{"compound": "(11-20) CdInPS surface", "space_group": "No. 160", "system": "8.3 Å thick", "method": "TASK", "electron affinity (EA) [eV]": 3.19}
{"compound": "YHBrI", "space_group": "No. 164", "system": "atomically thin sheet, 1L nanosheet", "method": "HISS+SOC", "remark": "doubtful", "electron affinity (EA) [eV]": 2.25}
{"compound": "NbMo3S6Se2", "space_group": "No. 6", "system": "Sb(Se) (next to 1 Mo and 2 Nb), 1 out of 4", "method": "HSEsol", "DOS near E_F (about ±0.4 eV) [states/eV per atom]": 0.155}
{"compound": "TiSi2", "space_group": "No. 153", "system": "Mg(Si), 1 out of 18", "method": "rMS-RPBEl", "DOS near E_F (about ±0.4 eV) [states/eV per atom]": 0.475}
{"compound": "Mo3Re2S7Te3", "space_group": "No. 8", "system": "atomically thin sheet, 2-layer stack", "method": "rVV10", "remark": "doubtful", "WF [eV]": 5.24}
{"compound": "fluorite-type AuIn2", "system": "Hg(Au), 1 out of 8", "method": "DFT-LDA", "DOS near E_F (about ±0.4 eV) [states/eV per atom]": 0.314}
{"compound": "NiAu8", "space_group": "No. 139", "method": "DFT (PBEsol)", "remark": "without LO-TO splitting", "maximum zone-center phonon frequency (no LO-TO splitting) [1/cm]": 153}
{"compound": "(0001) Mg2Sc2Ag3 surface", "space_group": "No. 166", "system": "21.3 Å thick", "method": "DFT (PBEsol)", "surface energy γ [J/m2]": 0.82}
{"compound": "ScAsSe", "space_group": "I4/mmm", "system": "neutral As vacancy, 30-atom cell, from the pure elements", "method": "hybrid DFT (HSE06)", "remark": "doubtful: it includes the strain energy of another functional's geometry", "ΔE_f [eV]": 0.31}
{"compound": "BaSr5In2Ga2Sn4", "space_group": "No. 5", "method": "MS0", "calculated bandgap energy [eV]": 0.00}
{"compound": "ZrTa2AlC2", "space_group": "No. 194", "system": "neutral H(i), 48-atom cell, chemical potentials of the pure elements", "method": "hybrid DFT (HSE06)", "remark": "doubtful: it includes the strain energy of another functional's geometry", "ΔE_f [eV]": 0.25}
{"compound": "(110) Ba2TbSbO6 surface", "space_group": "No. 225", "system": "6.0 Å thick", "method": "HSEsol", "valence band maximum below the vacuum level [eV]": 5.85}
{"compound": "(10-10) WCo4Al surface", "space_group": "No. 164", "system": "4.0 Å thick", "method": "WC", "DOS near E_F (about ±0.2 eV) [states/eV per atom]": 1.454, "spin polarization P close to the Fermi level [%]": -43.08, "largest on-site spin moment [μ_B]": 1.525}
{"compound": "In3Al2Ga2P2As5", "space_group": "Cm", "method": "r2SCAN+D3(BJ)-ATM", "directionally averaged hole effective mass (harmonic mean) [m0]": 0.191, "excess enthalpy over a mechanical mixture of Cm In3Al4P2As5 and Cm In3Ga4P2As5 [meV/atom]": -0.170}
{"compound": "Mg6LaIn2", "space_group": "No. 123", "system": "Ga(In), 1 out of 8", "method": "rMS-RPBEl", "remark": "doubtful: it includes the strain energy of another functional's geometry", "ΔE_sub [eV]": -0.15}
{"compound": "Ti4CrAlN2", "space_group": "P-6m2", "method": "mBEEF", "DOS near E_F (about ±0.4 eV) [states/eV per atom]": 0.503, "spin polarization P close to the Fermi level [%]": 10.79, "largest on-site spin moment [μ_B]": 2.923}
{"compound": "(001) La4GeSb surface", "space_group": "No. 11", "system": "8.6 Å thick", "method": "DFT-LDA", "WF [eV]": 3.79}
{"compound": "(11-20) CsSrSbBr6 surface", "space_group": "No. 149", "system": "11.4 Å thick", "method": "hybrid DFT (HSE06)", "remark": "doubtful: the cells may differ in a second way, such as a distortion that only some of them made, so their differences needn't come from the stated change", "valence band maximum below the vacuum level [eV]": 7.11}
{"compound": "CaCuAs", "space_group": "No. 187", "system": "neutral V(As), 24-atom cell, chemical potentials of the pure elements", "method": "DFT-LDA", "remark": "doubtful: it includes the strain energy of another functional's geometry", "ΔE_f [eV]": 3.55}
{"compound": "Mg2In3", "space_group": "No. 166", "method": "DFT-LDA", "DOS near E_F (about ±0.2 eV) [states/eV per atom]": 0.409}
{"compound": "CoPd", "system": "(0001) film, about 8 Å thick ({111} on the underlying cubic axes), with Pt for the outermost Pd", "method": "DFT-LDA", "total magnetic moment per atom [μB per atom]": 0.96}
{"compound": "(110) ordered Ta0.6Nb0.4W surface", "space_group": "No. 10", "system": "4.7 Å thick", "method": "DFT (r2SCAN)", "surface energy γ [J/m2]": 3.30}
{"compound": "Mg3PdIn", "space_group": "No. 12", "method": "DFT (r2SCAN)", "formation energy from the elements [eV/atom]": -0.37}
{"compound": "(110) Fr2Se3 surface", "space_group": "No. 36", "system": "19.5 Å thick", "method": "hybrid DFT (HSE06)", "electron affinity (EA) [eV]": 2.31}